Calculated properties

We ran ωB97M-V/SMD//B3LYP-D4 on the intermediate in the aqueous cleavage of the Si-Si bond of Si(SiH3)(SnH3)(OH)-SiH3 (a cluster model of SiGeSn) by HF (3 further explicit waters, etchant at 1 mol/L, associative path; at this point: adduct) and found that its WBI of the Si–Si bond to the leaving group is 0.95, its intrinsic atomic orbital (IAO) charge on the Si center is 0.92 e, its IAO charge on the leaving Si is 0.33 e and its WBI(Si–F, new bond) is 0.47. When gaseous Ru(PF3)3 (name: tris(trifluorophosphine)ruthenium) is calculated with binary-encounter-Bethe (BEB) theory on Hartree-Fock orbitals with an ωB97M-V threshold (remark: not checked against measurements; Hartree-Fock's electronic state may differ from DFT's; a ground state's spin is unsure), the ⟨σ_ion v⟩ for Maxwellian electrons at kT_e = 2 eV is 3.9e-16 m³/s, the ⟨σ_ion v⟩ for Maxwellian electrons at kT_e = 3 eV is 2.7e-15 m³/s, the ⟨σ_ion v⟩ for Maxwellian electrons at kT_e = 5 eV is 1.7e-14 m³/s and the ⟨σ_ion v⟩ for Maxwellian electrons at kT_e = 10 eV is 9.7e-14 m³/s. We ran HSE06 on N on O's site in amorphous In-Ga-Zn oxide (In:Ga:Zn = 2:3:1) (at an O site originally bonded to Ga at 1.84 Å, Ga at 1.87 Å, In at 2.07 Å) (remark: a learned potential made the glass; not checked against measurements, and a related check on crystals missed; a single hole may be bound too weakly; one site in one model) and found that its effective two-electron correlation energy (U_eff) is 0.62 eV. We ran DD-r²SCAN on the H–H complex (Hᵢ–Hᵢ) in monoclinic ZrHfO₄ (Pc) (ordered alloy, ground-state structure in each charge state) (remark: the pair may not be bound; not checked against measurements) and found that its transition level ε(0/+2) measured from the VBM is 4.16 eV, its rate of change with pressure of ET − EV for the (+2/0) level is 4 meV/GPa and its ∂(E_CBM − ε(+2/0))/∂P is 10 meV/GPa. We ran transition-state theory on optB88-vdW//r²SCAN+rVV10 (no better than guessing on published processes) on the initial uptake of Hf(NO3)4 after the inhibitor acetylacetone (enol) (100 Pa; a full layer wherever it stays) on clean W(110) vs. amorphous SiO₂ with 4.1 OH/nm² (precursor pressure of 10 Pa) (remark: r2SCAN+rVV10 missed its lab check on sticking probabilities; first steps on ideal surfaces, not a film's selectivity; one patch of a glass that a learned potential made; the slab has a lower form; this approach missed its lab check on selectivity; uptake on W(110) may be too high) and found that its log10 of the W(110)/SiO₂ uptake rate ratio at 250 °C is 2.4 and its log10 of the W(110)/SiO₂ uptake rate ratio at 350 °C is 3.0. We ran scalar-relativistic CCSD(T) on an isolated neutral H–Ba atom pair (energies in the center-of-mass system, collision at zero impact parameter, lowest state found) (remark: not checked against measurements; less sure, as one determinant describes the pair poorly) and found that its r_min at 1000 eV is 0.2158 Å. We ran PBEsol on rock salt AlN with Sc on 66.7% of the cation sites (stress-free, one quasi-random Sc32Al16N48 cell) and found that its a-axis length is 4.349 Å. When an isolated neutral Sr–Ta atom pair (collision treated classically, repulsive wall only, lowest state found, as a function of relative translational energy) is calculated with scalar-relativistic LDA (remark: not checked against measurements), the momentum-transfer cross section at 100 eV is 5.01 Å², the momentum-transfer cross section at 300 eV is 3.22 Å², the momentum-transfer cross section at 1000 eV is 1.82 Å² and the momentum-transfer cross section at 3000 eV is 1.01 Å². We ran CCSD(T)//PBE0-D3(BJ) on the gas-phase reaction Sc(MeCp)3 → Sc(cyclo[C(CH2)CHCHCHCH])(MeCp) + MeCpH (MeCpH: 1-methylcyclopentadiene) (remark: not checked against measurements) and found that its reaction enthalpy ΔrH at T = 298 K is 200.3 kJ/mol. When the gas-phase reaction Mo(OiPr)6 → MoH(OiPr)5 + Me2CO is calculated with transition-state theory on r²SCAN-D4//PBE0-D3(BJ) (remark: not checked against measurements), the base-10 logarithm of the high-pressure limiting rate constant (in s⁻¹) at 200 °C is -7.5, the base-10 logarithm of the high-pressure limiting rate constant (in s⁻¹) at 300 °C is -3.9 and the base-10 logarithm of the high-pressure limiting rate constant (in s⁻¹) at 400 °C is -1.4. When subsurface interstitial O under the Al/Ir-terminated IrAl(110) surface (the most weakly bound atom of an adsorbed layer of 5.9 O atoms/nm² (3 per cell), with the others left on the surface, most stable site 2.15 to 4.3 Å deep) is calculated with r²SCAN+rVV10 on rescaled rev-vdW-DF2 geometries (remark: the same calculation in rev-vdW-DF2 missed its lab check on pure metals; a whole plane shifted sideways, so it may depend on the slab's size), the E − E(O on surface) is 4.04 eV. When the reaction Si-CH3 + HBr → Si-Br + CH4 of one molecule with one Si-CH3 bond in hydrogenated amorphous silicon carbonitride (SiCN:H) with 39% H (modelled as Si36N22C28H54) (at one 1.87 Å bond picked as typical, with the attacked Si bonded to 1 H and 3 C, and the leaving C to 3 H and 1 Si at angles of 105°, 113° and 114° to the bond, with the molecule beside it, before it reacts) is calculated with r²SCAN+rVV10 (remark: the glass is a bond-switching model), the distance of the departing carbon atom from the attacked silicon atom is 1.88 Å, the distance between the attacked Si and the Br of the molecule is 4.12 Å, the r(Br_mol···H_transferred) is 1.43 Å and the distance of the transferred hydrogen atom from the leaving carbon atom is 2.42 Å.